{"compound": "MnP-type IrSi", "space_group": "Pnma", "system": "r2SCAN structure, axes b < a < c", "method": "DFT-PBEsol", "remark": "the lattice has imaginary phonons at 295 K in one or more functionals", "ballistic-limit conductance per cross-sectional area, current crossing the (001) plane [×10¹⁵ S/m²]": 0.331, "ballistic-limit conductance per cross-sectional area, current crossing the (100) plane [×10¹⁵ S/m²]": 0.203, "ballistic-limit conductance per cross-sectional area, current crossing the (010) plane [×10¹⁵ S/m²]": 0.702, "ballistic-limit conductance per cross-sectional area, current crossing the (110) plane [×10¹⁵ S/m²]": 0.614, "ballistic-limit conductance per cross-sectional area, current crossing the (101) plane [×10¹⁵ S/m²]": 0.258, "ballistic-limit conductance per cross-sectional area, current crossing the (011) plane [×10¹⁵ S/m²]": 0.652}
{"compound": "NaTl", "space_group": "Cmcm, orthorhombic", "system": "r2SCAN structure, axes c < b < a", "method": "DFT-HSE06", "ballistic-limit conductance per cross-sectional area, current crossing the (001) plane [×10¹⁵ S/m²]": 0.496, "ballistic-limit conductance per cross-sectional area, current crossing the (100) plane [×10¹⁵ S/m²]": 0.263, "ballistic-limit conductance per cross-sectional area, current crossing the (010) plane [×10¹⁵ S/m²]": 0.525, "ballistic-limit conductance per cross-sectional area, current crossing the (110) plane [×10¹⁵ S/m²]": 0.459, "ballistic-limit conductance per cross-sectional area, current crossing the (101) plane [×10¹⁵ S/m²]": 0.479, "ballistic-limit conductance per cross-sectional area, current crossing the (011) plane [×10¹⁵ S/m²]": 0.492}
{"compound": "Pt₇Cu", "space_group": "Fm-3m, cubic", "system": "r2SCAN structure", "method": "DFT-PBEsol", "ballistic-limit conductance per cross-sectional area, current crossing the (001) plane [×10¹⁵ S/m²]": 1.53, "ballistic-limit conductance per cross-sectional area, current crossing the (110) plane [×10¹⁵ S/m²]": 1.52, "ballistic-limit conductance per cross-sectional area, current crossing the (111) plane [×10¹⁵ S/m²]": 1.43}
{"compound": "C15 YIr₂", "space_group": "Fd-3m, cubic", "system": "r2SCAN structure", "method": "DFT-PBEsol", "ballistic-limit conductance per cross-sectional area, current crossing the (001) plane [×10¹⁵ S/m²]": 0.310, "ballistic-limit conductance per cross-sectional area, current crossing the (110) plane [×10¹⁵ S/m²]": 0.295, "ballistic-limit conductance per cross-sectional area, current crossing the (111) plane [×10¹⁵ S/m²]": 0.295}
{"compound": "CaGa₂", "space_group": "P6₃/mmc, hexagonal", "system": "r2SCAN structure", "method": "LAK", "ballistic-limit conductance per cross-sectional area, current crossing the (0001) plane [×10¹⁵ S/m²]": 0.0634, "ballistic-limit conductance per cross-sectional area, current crossing the (10-10) plane [×10¹⁵ S/m²]": 0.101, "ballistic-limit conductance per cross-sectional area, current crossing the (11-20) plane [×10¹⁵ S/m²]": 0.102, "ballistic-limit conductance per cross-sectional area, current crossing the (10-11) plane [×10¹⁵ S/m²]": 0.0943}
{"compound": "PbTaS₂", "space_group": "P6₃/mmc, hexagonal", "system": "r2SCAN structure", "method": "r2SCAN + spin-orbit coupling", "ballistic-limit conductance per cross-sectional area, current crossing the (0001) plane [×10¹⁵ S/m²]": 0.140, "ballistic-limit conductance per cross-sectional area, current crossing the (10-10) plane [×10¹⁵ S/m²]": 0.408, "ballistic-limit conductance per cross-sectional area, current crossing the (11-20) plane [×10¹⁵ S/m²]": 0.390, "ballistic-limit conductance per cross-sectional area, current crossing the (10-11) plane [×10¹⁵ S/m²]": 0.411}
{"compound": "cubic Laves phase Al₂Y", "system": "r2SCAN structure", "method": "r2SCAN + spin-orbit coupling", "ballistic-limit conductance per cross-sectional area, current crossing the (001) plane [×10¹⁵ S/m²]": 0.420, "ballistic-limit conductance per cross-sectional area, current crossing the (110) plane [×10¹⁵ S/m²]": 0.429, "ballistic-limit conductance per cross-sectional area, current crossing the (111) plane [×10¹⁵ S/m²]": 0.424}
{"compound": "Li₂BaMg₂Ge₂", "space_group": "R-3m, rhombohedral", "system": "r2SCAN structure", "method": "LAK", "remark": "its Fermi surface is small, so slight doping could change this greatly", "ballistic-limit conductance per cross-sectional area, current crossing the (0001) plane [×10¹⁵ S/m²]": 0.0126, "ballistic-limit conductance per cross-sectional area, current crossing the (10-10) plane [×10¹⁵ S/m²]": 0.0136, "ballistic-limit conductance per cross-sectional area, current crossing the (11-20) plane [×10¹⁵ S/m²]": 0.0136, "ballistic-limit conductance per cross-sectional area, current crossing the (10-11) plane [×10¹⁵ S/m²]": 0.0136}
{"compound": "CsCl-type LaTl", "system": "r2SCAN structure", "method": "DFT-PBEsol", "ballistic-limit conductance per cross-sectional area, current crossing the (001) plane [×10¹⁵ S/m²]": 0.334, "ballistic-limit conductance per cross-sectional area, current crossing the (110) plane [×10¹⁵ S/m²]": 0.341, "ballistic-limit conductance per cross-sectional area, current crossing the (111) plane [×10¹⁵ S/m²]": 0.328}
{"compound": "HfOsSi", "space_group": "P-62m, hexagonal", "system": "r2SCAN structure", "method": "r2SCAN + spin-orbit coupling", "ballistic-limit conductance per cross-sectional area, current crossing the (0001) plane [×10¹⁵ S/m²]": 0.816, "ballistic-limit conductance per cross-sectional area, current crossing the (10-10) plane [×10¹⁵ S/m²]": 0.246, "ballistic-limit conductance per cross-sectional area, current crossing the (11-20) plane [×10¹⁵ S/m²]": 0.245, "ballistic-limit conductance per cross-sectional area, current crossing the (10-11) plane [×10¹⁵ S/m²]": 0.711}
{"compound": "Sc3NiC4", "space_group": "Immm", "system": "r2SCAN structure, axes a < b < c", "method": "DFT-PBEsol", "ballistic-limit conductance per cross-sectional area, current crossing the (001) plane [×10¹⁵ S/m²]": 0.177, "ballistic-limit conductance per cross-sectional area, current crossing the (100) plane [×10¹⁵ S/m²]": 0.363, "ballistic-limit conductance per cross-sectional area, current crossing the (010) plane [×10¹⁵ S/m²]": 0.350, "ballistic-limit conductance per cross-sectional area, current crossing the (110) plane [×10¹⁵ S/m²]": 0.366, "ballistic-limit conductance per cross-sectional area, current crossing the (101) plane [×10¹⁵ S/m²]": 0.359, "ballistic-limit conductance per cross-sectional area, current crossing the (011) plane [×10¹⁵ S/m²]": 0.334}
{"compound": "L12 VIr₃", "method": "DFT-HSE06", "remark": "not checked against measurements; this method has a lower state, which isn't used", "ballistic-limit conductance per cross-sectional area, current crossing the (001) plane [×10¹⁵ S/m²]": 0.669, "ballistic-limit conductance per cross-sectional area, current crossing the (110) plane [×10¹⁵ S/m²]": 0.652, "ballistic-limit conductance per cross-sectional area, current crossing the (111) plane [×10¹⁵ S/m²]": 0.668, "ballistic conductance per area, mean over all planes [×10¹⁵ S/m²]": 0.661}